Calculations on a neutral vacancy on the Al sublattice (VAl) in In2GaAl2N5 (I-4m2, No. 119) (relative to the pure elements, supercell of 50 atoms) with r2SCAN+D4 yield an energy of formation of 9.32 eV.
Calculations on neutral Te on the Zn site (TeZn) (next to 4 S) in Cd3Zn2S4Te (Imm2, No. 44) (relative to the pure elements, supercell of 30 atoms) with HSE06 (remark: doubtful: it includes the strain energy of another functional's geometry) yield an energy of formation of 3.55 eV.
Calculations on a neutral vacancy on the Zn sublattice (VZn) (site 1 of 5) in Cd2HgZn5S8 (P1, No. 1) (relative to the pure elements, supercell of 32 atoms) with HSE06 (remark: doubtful: it includes the strain energy of another functional's geometry) yield an energy of formation of 5.34 eV.
Calculations on a neutral C vacancy in TiNb5C3 (R3) (36-atom cell, from the pure elements) with r2SCAN+D3(BJ)+SOC (remark: doubtful: it includes the strain energy of another functional's geometry) yield an energy of formation of 3.02 eV.
With rev-vdW-DF2, we obtain for a neutral Ta self-interstitial (Ta_{i}) in Zr2TaSe5Te (P1, No. 1) (relative to the pure elements, supercell of 36 atoms) (remark: doubtful: it includes the strain energy of another functional's geometry) an energy of formation of 0.50 eV.
Calculations on a neutral vacancy on the Ir sublattice (VIr) (13-fold site) in Ir3Ge (I4/mcm, No. 140) (32-atom cell, Ir-rich growth conditions) with HSE06 (remark: doubtful: it includes the strain energy of another functional's geometry) yield an energy of formation of 1.81 eV.
With r2SCAN+D4, we obtain for a neutral vacancy on the Al sublattice (VAl) (site 1 of 2) in AlB2N3 (Pm, No. 6) (relative to the pure elements, supercell of 48 atoms) (remark: doubtful: it includes the strain energy of another functional's geometry) an energy of formation of 7.19 eV.
With MACE-MPA-0 (machine-learned potential), we obtain for a neutral vacancy on the Zn sublattice (VZn) in Rh2ZnB (P21/m, No. 11) (relative to the pure elements, supercell of 32 atoms) an energy of formation of 2.00 eV.
Calculations on a neutral vacancy on the Bi sublattice (VBi) (5-fold site) in CuHf2Bi3 (P-4m2, No. 115) (relative to the pure elements, supercell of 24 atoms) with PBEsol yield an energy of formation of 2.55 eV.
Calculations on a neutral vacancy on the Sb sublattice (VSb) (site 1 of 3) in In2GaAl3Sb6 (P1, No. 1) (relative to the pure elements, supercell of 36 atoms) with PBEsol (remark: doubtful) yield an energy of formation of 2.54 eV.
Calculations on a neutral Ni-on-Fe antisite in FeRhNi2 (P4/mmm) (32-atom cell, from the pure elements) with PET-OMat-S (machine-learned potential) yield an energy of formation of 0.49 eV.
Calculations on a neutral Ag-on-Sn antisite (site 1 of 2) in AgSn4Sb5 (I4/mmm) (50-atom cell, from the pure elements) with vdW-DF (remark: doubtful: it includes the strain energy of another functional's geometry) yield an energy of formation of 0.28 eV.
Calculations on a neutral Fe vacancy in RuFeP4 (P2/m) (24-atom cell, from the pure elements) with MS-B86bl (remark: doubtful: it includes the strain energy of another functional's geometry) yield an energy of formation of 4.16 eV.
Calculations on neutral Sc on the Y site (ScY) in YSc4Ir5 (P4/mmm, No. 123) (relative to the pure elements, supercell of 40 atoms) with LDA (remark: doubtful: it includes the strain energy of another functional's geometry) yield an energy of formation of -0.15 eV.
With HSE06, we obtain for neutral Sn on the Se site (SnSe) (site 1 of 3) in Sc6SnSe5 (C2/m, No. 12) (relative to the pure elements, supercell of 36 atoms) (remark: doubtful: it includes the strain energy of another functional's geometry) an energy of formation of 1.92 eV.
Calculations on a neutral vacancy on the Ca sublattice (VCa) in SrCaNI (P63mc, No. 186) (relative to the pure elements, supercell of 32 atoms) with HSE06 (remark: doubtful: it includes the strain energy of another functional's geometry) yield an energy of formation of 4.63 eV.
With PBEsol+D3, we obtain for a neutral P-on-As antisite (site 4 of 5) in In7GaP3As5 (P1) (32-atom cell, from the pure elements) (remark: doubtful: it includes the strain energy of another functional's geometry) an energy of formation of 0.05 eV.
Calculations on neutral Si on the Zn site (SiZn) (4-fold site) in Ba3Zn4Si4 (Immm, No. 71) (relative to the pure elements, supercell of 33 atoms) with PET-OMAD-S (machine-learned potential) yield an energy of formation of 0.25 eV.
Calculations on a neutral Te-on-Ge antisite in Sc7Ge2Te2 (Imm2) (33-atom cell, from the pure elements) with PBEsol yield an energy of formation of -0.04 eV.
Calculations on a neutral vacancy on the As sublattice (VAs) (site 2 of 2) in Ga5N2PAs2 (Cm, No. 8) (relative to the pure elements, supercell of 30 atoms) with PBEsol yield an energy of formation of 1.27 eV.
Calculations on a neutral Na self-interstitial (Na_{i}) in Cs2NaAsBr6 (Fm-3m, No. 225) (relative to the pure elements, supercell of 30 atoms) with PBEsol yield an energy of formation of -0.13 eV.
With r2SCAN+D3(BJ), we obtain for neutral Se on the Ni site (SeNi) in RhNi3Se8 (P-3m1, No. 164) (relative to the pure elements, supercell of 36 atoms) an energy of formation of 1.82 eV.
With r2SCAN, we obtain for neutral As on the Sn site (AsSn) in tin arsenide (I4mm, No. 107) (32-atom cell, Sn-rich growth conditions) an energy of formation of 0.72 eV.
Calculations on a neutral F self-interstitial (F_{i}) in CsScHgF6 (P312, No. 149) (relative to the pure elements, supercell of 27 atoms) with r2SCAN yield an energy of formation of 0.17 eV.